{"formula": "AlNi5", "sg": "C2/m", "xc": "MACE-MPA-0 (machine-learned potential)", "mixing enthalpy (reference states: Al and Ni, both in space group Fm-3m) [meV/atom]": -254.6}